| crystal | space group | case | theory | remark | result |
|---|---|---|---|---|---|
| cyclo[CH(O)CH₂CHCHCHCH]_ad + O_ad → cyclo[CH(O)CHCHCHCHCH]_ad + OH_ad on the (111) surface of Rh | - | - | RPBE//rev-vdW-DF2 | a lower path, on which other bonds change too, may exist | ΔE‡ from the separately adsorbed reactants 1.36 eV |
| baddeleyite (ZrO₂) | - | substitutional F on the O site neighboring H in an interstitial position, charge +1, spin 1/2, on the O site with 3 Zr at a mean 2.09 Å, about C1 symmetry, nucleus: Zr with 7 O at 2.05 to 2.25 Å, 3.34 Å from the atom with the most spin | HSE | this charge is never the stable one | net unpaired spin inside the atomic Voronoi polyhedron 0.026 electrons; PAW-sphere s spin population of the atom 0.004 electrons; d-projected spin magnetization within the atom's PAW sphere 0.020 electrons |
| gaseous Nb(NtBu)H3 | - | name: (tert-butylimido)trihydridoniobium | binary-encounter-Bethe (BEB) theory on Hartree-Fock orbitals with an ωB97M-V threshold | not checked against measurements; Hartree-Fock's electronic state may differ from DFT's | maximum total electron-impact ionization cross section 18.4 Å²; peak position of the electron-impact ionization cross section 72 eV |
| RuAl(110) (clean surface) | - | C atom (bonded to H, C and S, and to Ru of the surface; one of 2 alike) of intact adsorbed thiophene, adsorbed at an areal density of 1.00/nm² | PBEsol ΔSCF on r2SCAN+rVV10 geometries | not checked against measurements; at best metastable, as a reacted form is lower | core-level C 1s binding-energy shift (relative to C bonded to H, C and S in gaseous thiophene, after adding the adsorbate-free surface's work function) -1.61 eV |
| yttrium osmium boride (YOsB₄) | Pbam, orthorhombic | crystal structure from r2SCAN, cell edges c, a, b in order of increasing length | HSE | - | ballistic-limit conductance per cross-sectional area, current crossing the (111) plane 0.214 ×10¹⁵ S/m² |
| ionizing electron–W(CO)₄(N₂) collision producing W(CO)₃(N₂) + CO⁺ + 2e in the gas phase | - | - | PBE0-D3(BJ)//ωB97X-D3(BJ) | not checked against measurements | thermochemical reaction threshold ΔE(0 K) 15.98 eV |
| non-crystalline HfO₂ with 6.7 surface OH groups per square nanometer | - | MoO2Cl2 adsorbed on a full inhibitor layer of butylphosphonic acid (bound by BuPO3H2 + OH* → PC4H10O3* + H2O; 3.3 per nm²), less one molecule per cell,, lateral cell area: 1.19 nm² | r2SCAN+rVV10 | one patch of a glass that a learned potential made | minimum Cl(molecule)–H(inhibitor) distance 2.14 Å; closest approach of the molecule's Mo to any surface O atom 2.49 Å; minimum Mo(molecule)–O(inhibitor) distance 2.18 Å; height of the precursor's Mo relative to the undisturbed layer's topmost non-H atom -2.3 Å; Q_Bader(adsorbate) -0.11 e |
| amorphous Si₂N₂O slab bearing NH₂ (1.7 nm⁻²), OH (3.4 nm⁻²) and NH (3.4 nm⁻²) | - | reaction N-H* + AsH3 → N-AsH2* + H2, lateral cell area: 1.18 nm² | optB88-vdW//r2SCAN+rVV10 | r2SCAN+rVV10 missed its lab check on barriers; its edge-sharing tetrahedra may be unusually reactive; one patch of a glass that a learned potential made; the slab has a lower form | barrier height measured from the adsorbed state 2.06 eV; energy of the transition state with respect to the separated reactants 1.71 eV |
| indium zinc oxide (amorphous, 1 In per 3 Zn) | - | O atom (bonded to 1 In and 3 Zn; 3.54 Å from the defect) at an O vacancy (charge 0; the missing O was bonded to 2 In and 2 Zn; nearest metals Zn at 1.6 Å, In at 2.0 Å, Zn at 2.2 Å, In at 2.6 Å and Zn at 2.7 Å) | HSE06 on r2SCAN geometries | such values missed their lab check; a learned potential made the glass; it may ionize in a larger cell | C_Q(¹⁷O) -2.50 MHz |
| non-crystalline Al₂O₃ carrying 7.2 OH per nm² of surface | - | N atom (in C10H31N5Ta; bonded to 2 C and Ta; one of 4 alike) of reacted Ta(NMe2)5 (turned into C10H31N5Ta (with H from the slab, on O)), adsorbed at an areal density of 0.45/nm² | r2SCAN+rVV10 | one small patch, and a learned potential made the glass; the surface is metastable, as it has a lower form; other products may be lower | bond distance R(N–C) 1.45 Å; bond distance R(N–Ta) 2.02 Å; z − z(top heavy atom of the adsorbate-free surface) 1.6 Å |
| reaction cyclo[CH2CH2CH2CH2CH]* → cyclo[CH2CH2CH2CHCH]* + H* on Si-terminated C49-TiSi2(021) (axes a < c < b) | - | - | optB88-vdW//rev-vdW-DF2 | the same calculation in rev-vdW-DF2 missed its lab check; the barrier may be too low, as DFT didn't follow the whole path | transition-state energy relative to the adsorbed reactant 1.49 eV |
| polar orthorhombic Hf₀.₅Zr₀.₅O₂ (space group 29) with cation-site Zn at 3.12% and compensating O vacancies on 1.56% of the O sublattice | - | (111) film, -2% epitaxial strain, one Zr₁₆Hf₁₅ZnO₆₃ SQS supercell | DFT-LDA | not checked against measurements | a-axis lattice constant 5.149 Å; b lattice parameter 4.968 Å; unit-cell edge c 4.994 Å |
| splitting of chemisorbed AlH₃Cl into adsorbed AlH₂Cl and a hydrogen adatom on Al-terminated Al₃Ta(110) | - | - | rev-vdW-DF2 | this method puts whole depositions too far uphill | energy of reaction with all species adsorbed separately 0.11 eV |
| gaseous ZnH(CF3) | - | name: hydrido(trifluoromethyl)zinc | ωB97M-V//ωB97X-D3(BJ) | - | F 2p character of the vertically ionized orbital 32 %; H 1s character of the vertically ionized orbital 28 %; C 2p character of the vertically ionized orbital 20 %; C 2s character of the vertically ionized orbital 13 %; contribution from outside the free atoms' occupied shells to the orbital emptied by vertical ionisation 7 %; r.m.s. radius of the orbital that loses an electron on vertical ionisation 1.9 Å |
| [Zr(C₃H₂O₄)(OH)₃(H₂O)]⁻ anion in water | - | distorted octahedral, singlet, ligand bound by 2 carboxyl O; ligand, in any protonation state: malonate | ωB97M-V/SMD//B3LYP-D4 with no outer waters | - | net atomic charge of zirconium from intrinsic atomic orbitals 1.70 e; intrinsic atomic orbital charge on the malonate ligand -1.40 e; mean IAO partial charge on the OH ligands -0.48 e; q_IAO(H2O ligand) 0.15 e; most positive IAO partial charge among the hydrogen atoms 0.433 e |
| amorphous SiO2 with 4.1 OH per nm² | - | inhibitor layer of imidazole (bound by imidazole → imidazole*), 1.45 nm² cell | rev-vdW-DF2//r2SCAN+rVV10 | r2SCAN+rVV10 missed its lab check on layers' densities and losses; one patch of a glass that a learned potential made; the slab has a lower form; this layer may not form | saturation packing density, limited by available sites or by a loss of over 0.5 eV in energy gain relative to the first molecule 4.1 molecules per nm² |
| gas-phase reaction GeH3(NHtBu) → GeH3(NH2) + Me2C=CH2 | - | - | ωB97M-V//PBE0-D3(BJ) | not checked against measurements | molar enthalpy of reaction, Δ_rH_m, at 298 K 62.8 kJ mol⁻¹; free energy change ΔG for the reaction at 298 K, 1 bar 10 kJ mol⁻¹; free energy change ΔG for the reaction at 500 K, 1 bar -26 kJ mol⁻¹; free energy change ΔG for the reaction at 700 K, 1 bar -62 kJ mol⁻¹ |
| Ru(0001) with one fcc-bound H atom per top-layer Ru atom | - | surface Ru atom (bonded to 3 H and 9 Ru, and to C of the adsorbate; level with the adsorbate-free surface's top heavy atom) beside intact adsorbed 3-hexyne, adsorbed at an areal density of 0.99/nm² | r2SCAN+rVV10 | at best metastable, as a reacted form is lower; a bond of the surface opens | minimum Ru–H bond length 1.90 Å; longest Ru-H bond distance 2.01 Å; smallest bonded Ru–Ru distance 2.58 Å; maximum bond distance r_max(Ru–Ru) 2.72 Å; surface–adsorbate Ru–C bond length 2.52 Å |
| product complex for the gas-phase ligand-exchange reaction PtCl₂(CO)₂ + AlH(CH₃)₂ → PtHCl(CO)₂ + Al(CH₃)₂Cl | - | singlet state | PBE0-D3(BJ)//ωB97X-D3(BJ) | not checked against measurements | enthalpy at 298 K with respect to the infinitely separated reactants -218.5 kJ mol⁻¹ |
| otherwise clean Si₀.₇₅Ge₀.₂₅(001)-2×1 | - | reaction Cl* + H* → HCl(g) (recombinative desorption) at neighbouring atoms of two dimers in one row (Si-Cl and Si-H), 2.41 nm² slab cell | r2SCAN+rVV10 | this method missed its lab check on barriers; no saddle was found; one random arrangement of the alloy | activation barrier 2.68 eV |
| gas-phase reaction Cd(OMe)2 → CdH(OMe) + HCHO | - | - | transition-state theory on r2SCAN-D4//PBE0-D3(BJ) | not checked against measurements | log10 of the first-order rate coefficient at the high-pressure limit, in s⁻¹, at 200 °C -2.5; log10 of the first-order rate coefficient at the high-pressure limit, in s⁻¹, at 300 °C 0.2; log10 of the first-order rate coefficient at the high-pressure limit, in s⁻¹, at 400 °C 2.1 |
| Ge(110) surface covered with adsorbed hydrogen | - | reaction Si3H8(g) + H* → Si2H5* + SiH4(g) (exchange with a surface group; the molecule's Si atom gives one of its own H atoms to the leaving group, and takes the surface's) at a surface Ge atom, 1.36 nm² slab cell | transition-state theory on ωB97M-V//r2SCAN+rVV10 with a CCSD(T) cluster correction | not checked against measurements | log rate (base 10, s⁻¹ per free site) with the gas at 1 Torr as the initial state, at 300 °C -11.5; log rate (base 10, s⁻¹ per free site) with the gas at 1 Torr as the initial state, at 400 °C -9.6; log rate (base 10, s⁻¹ per free site) with the gas at 1 Torr as the initial state, at 500 °C -8.2; log₁₀ of the first-order rate constant for reaction from the adsorbed state, in s⁻¹, at 300 °C -3.7; log₁₀ of the first-order rate constant for reaction from the adsorbed state, in s⁻¹, at 400 °C -1.4; log₁₀ of the first-order rate constant for reaction from the adsorbed state, in s⁻¹, at 500 °C 0.4 |
| δ-ZnCl2(100) | - | reaction Zn* + Cl* + HNMe2(g) → Zn(NMe2)* + HCl(g) at a top Zn atom (originally bonded to 4 Cl), 1.82 nm² cell | rev-vdW-DF2//r2SCAN+rVV10 | not checked against measurements | reaction energy of the ligand's uptake 0.56 eV |
| SiI2CH3 adsorbed on Mo(110) | - | - | RPBE//rev-vdW-DF2 | the same calculation in rev-vdW-DF2 missed its lab check | formation energy (gas-phase reference states: CH₄, SiH₄, HI, H₂) -1.23 eV |